{"compound": "the gas-phase reaction SiCl4 + H2O → SiCl3(OH) + HCl", "method": "CCSD(T)//PBE0-D3(BJ)", "heat of reaction at 298 K (ΔH, negative if exothermic) [kJ mol⁻¹]": -22.4}